Simulation summary

HSE06 run on MgNbIrNi in F-43m, Ag substituting for Ir, 1 in 8 finished: substitution energy = 2.11 eV
r²SCAN+rVV10 run on HgO (mercury oxide) in #154, Se_{Hg} center, 1 in 12 finished: substitution energy = 1.14 eV
PBEsol run on Ta3W3Mo in Cm, Bi substituting for W (site 1 of 3), 1 in 12 finished: substitution energy = 3.08 eV
MACE-MPA-0 (machine-learned potential) run on 2H-NbSe2 in P63/mmc, N substituting for Se, 1 in 16 (remark: doubtful: it includes the strain energy of another functional's geometry) finished: substitution energy = 1.12 eV